| Formula | Space group | Method | Cell volume per atom [Å³/atom] |
|---|---|---|---|
| Hf1 O6 Sn1 Sr2 | Fm3̄m | revPBE | 14.3 |